Computed values

We ran DFT-HSE06 on rhombohedral MnZnTe<sub>2</sub> (R3m) (remark: not the ground state) and found that its maximum local spin moment is 4.417 μB.